Q: What does DFT-r2SCAN give for ZrV2N (space group P4/nmm) (keeping the ZrTa2N lattice)?
A: The mean distance to the nearest neighbour is 2.323 Å and the mean distance from the V site to its first shell of neighbours is 2.726 Å.

Task: estimate the r2SCAN+rVV10 result for h-BN (space group P63/mmc) (strained +3% in shear between [1-100] and [0001]).
Answer: mean distance to the nearest neighbour 1.444 Å, shortest distance from B to its first shell of neighbours 1.444 Å and longest distance from B to its first shell of neighbours 1.444 Å

Q: What does DFT-PBEsol give for MgPb2SnS4 (space group C2/m) (keeping the MgPb2SnSe4 lattice)?
A: The mean distance to the nearest neighbour is 2.770 Å and the mean distance from the S site to its 6 nearest neighbours is 2.967 Å.

Task: estimate the r2SCAN+D3(BJ) result for NbSe2H (space group R3m) (keeping the NbS2H lattice).
Answer: mean distance to the nearest neighbour 2.257 Å and mean distance from the Se site to its 6 nearest neighbours 2.601 Å

Q: What does DFT-HSE06 give for MgBe5S2Te4 (space group P3m1) (+3% [0001] uniaxial strain, lateral dimensions fixed)?
A: The mean distance to the nearest neighbour is 2.335 Å, the shortest distance from Te to its first shell of neighbours is 2.414 Å and the longest distance from Te to its first shell of neighbours is 2.670 Å.

Task: estimate the DFT-r2SCAN result for CaTl2Te4 (space group Cccm) (on the lattice of CaIn2Te4).
Answer: mean distance to the nearest neighbour 2.933 Å and mean distance from the Tl site to its 4 nearest neighbours 2.912 Å

Q: What does DFT-HSE06 give for MgHg2ZnTe4 (space group P-4m2) (on the lattice of CdHg2ZnTe4)?
A: The mean distance to the nearest neighbour is 2.775 Å and the mean distance from the Mg site to its 4 nearest neighbours is 2.801 Å.

Q: What does DFT-r2SCAN give for IrBiS (space group Pca21) (keeping the IrSbS lattice)?
A: The mean distance to the nearest neighbour is 2.444 Å and the mean distance from the Bi site to its 4 nearest neighbours is 2.640 Å.

Task: estimate the DFT-HSE06 result for Rb2BaCd2O4 (space group C2/m) (on the lattice of Cs2BaCd2O4).
Answer: mean distance to the nearest neighbour 2.368 Å and mean distance from the Rb site to its 5 nearest neighbours 3.061 Å

Task: estimate the DFT-r2SCAN result for pyrochlore-type Sc2Si2O7 (-3% biaxial strain in (111), no Poisson relaxation).
Answer: mean distance to the nearest neighbour 1.801 Å, shortest distance from O to its first shell of neighbours 1.729 Å and longest distance from O to its first shell of neighbours 1.982 Å

Q: What does DFT-r2SCAN give for FrK4Br5 (space group Immm) (+3.6% [010] uniaxial strain, lateral dimensions fixed)?
A: The mean distance to the nearest neighbour is 3.325 Å, the shortest distance from Fr to its first shell of neighbours is 3.572 Å and the longest distance from Fr to its first shell of neighbours is 3.637 Å.

Task: estimate the DFT-r2SCAN result for ScZr3Al2 (space group P-4m2) (on the lattice of ScZr3Sn2).
Answer: mean distance to the nearest neighbour 2.981 Å and mean distance from the Al site to its 9 nearest neighbours 3.014 Å

Q: What does r2SCAN+rVV10 give for HgCl2 (space group P3m1) (keeping the HgBr2 lattice)?
A: The mean distance to the nearest neighbour is 2.718 Å and the mean distance from the Cl site to its 3 nearest neighbours is 2.719 Å.

Q: What does DFT-HSE06 give for fergusonite LuNbO4 (space group C2/c) (+2% biaxial strain in the (001) plane, other dimensions held)?
A: The mean distance to the nearest neighbour is 1.943 Å, the shortest distance from O to its first shell of neighbours is 1.849 Å and the longest distance from O to its first shell of neighbours is 1.903 Å.

Q: What does DFT-r2SCAN give for D022 VNi3 (space group I4/mmm) (strained +3.38% in shear between [100] and [001])?
A: The mean distance to the nearest neighbour is 2.451 Å, the shortest distance from Ni to its first shell of neighbours is 2.451 Å and the longest distance from Ni to its first shell of neighbours is 2.537 Å.

Q: What does DFT-r2SCAN give for PbSiO4 (space group P-421m) (keeping the SnSiO4 lattice)?
A: The mean distance to the nearest neighbour is 1.803 Å and the mean distance from the Pb site to its 6 nearest neighbours is 2.079 Å.

Task: estimate the DFT-HSE06 result for Au3VSSe3 (space group R3m) (on the lattice of Ag3VSSe3).
Answer: mean distance to the nearest neighbour 2.389 Å and mean distance from the Au site to its 4 nearest neighbours 2.591 Å

Task: estimate the DFT-r2SCAN result for Ca4NPTe (space group Cmcm) (on the lattice of Ca4NAsTe).
Answer: mean distance to the nearest neighbour 2.602 Å and mean distance from the P site to its 9 nearest neighbours 3.233 Å

Task: estimate the DFT-r2SCAN result for Zr2AlN (space group R3m) (keeping the Zr2GaN lattice).
Answer: mean distance to the nearest neighbour 2.425 Å and mean distance from the Al site to its 13 nearest neighbours 3.135 Å

Q: What does DFT-r2SCAN give for LuYTa2O8 (space group P2) (keeping the LaYTa2O8 lattice)?
A: The mean distance to the nearest neighbour is 1.998 Å and the mean distance from the Lu site to its 8 nearest neighbours is 2.447 Å.

Task: estimate the DFT-HSE06 result for CsKF2 (space group R-3m) (keeping the RbKF2 lattice).
Answer: mean distance to the nearest neighbour 2.713 Å and mean distance from the Cs site to its 6 nearest neighbours 2.889 Å

Q: What does DFT-r2SCAN give for PbN3Cl (space group P21/m) (+2.4% [001] uniaxial strain, lateral dimensions fixed)?
A: The mean distance to the nearest neighbour is 1.848 Å, the shortest distance from Cl to its first shell of neighbours is 2.970 Å and the longest distance from Cl to its first shell of neighbours is 3.546 Å.

Task: estimate the DFT-r2SCAN result for Pt3In4 (space group R-3m) (on the lattice of Rh3In4).
Answer: mean distance to the nearest neighbour 2.694 Å and mean distance from the Pt site to its first shell of neighbours 2.904 Å

Task: estimate the DFT-r2SCAN result for YAuGa (space group P63mc) (keeping the YAuSi lattice).
Answer: mean distance to the nearest neighbour 2.669 Å and mean distance from the Ga site to its 3 nearest neighbours 2.498 Å

Q: What does DFT-HSE06 give for Li3TaSe4 (space group P-43m) (keeping the Li3TaS4 lattice)?
A: The mean distance to the nearest neighbour is 2.455 Å and the mean distance from the Se site to its 4 nearest neighbours is 2.521 Å.

Q: What does DFT-r2SCAN give for In2C3N6 (space group C2/m) (keeping the Y2C3N6 lattice)?
A: The mean distance to the nearest neighbour is 1.430 Å and the mean distance from the In site to its 7 nearest neighbours is 2.424 Å.

Q: What does DFT-r2SCAN give for SnHf2SiO8 (space group Cmmm) (on the lattice of SnGe2SiO8)?
A: The mean distance to the nearest neighbour is 1.817 Å and the mean distance from the Hf site to its 6 nearest neighbours is 1.975 Å.

Task: estimate the DFT-r2SCAN result for RhAl (space group P4/mmm) (keeping the AgAl lattice).
Answer: mean distance to the nearest neighbour 2.845 Å and mean distance from the Rh site to its 12 nearest neighbours 2.857 Å

Q: What does DFT-r2SCAN give for InGaAsSb (space group Pmm2) (-4.5% [100] uniaxial strain, lateral dimensions fixed)?
A: The mean distance to the nearest neighbour is 2.576 Å, the shortest distance from Ga to its first shell of neighbours is 2.463 Å and the longest distance from Ga to its first shell of neighbours is 2.621 Å.

Q: What does DFT-HSE06 give for B1 YN (strained +3.6% in shear between [001] and [110])?
A: The mean distance to the nearest neighbour is 2.441 Å, the shortest distance from N to its first shell of neighbours is 2.441 Å and the longest distance from N to its first shell of neighbours is 2.441 Å.

Task: estimate the DFT-r2SCAN result for Nb4C2SiSn (space group P-6m2) (on the lattice of Hf4C2SiSn).
Answer: mean distance to the nearest neighbour 2.425 Å and mean distance from the Nb site to its 3 nearest neighbours 2.246 Å

Task: estimate the DFT-HSE06 result for Ga3PN2 (space group Cmc21) (keeping the Ga3AsN2 lattice).
Answer: mean distance to the nearest neighbour 2.055 Å and mean distance from the P site to its 4 nearest neighbours 2.355 Å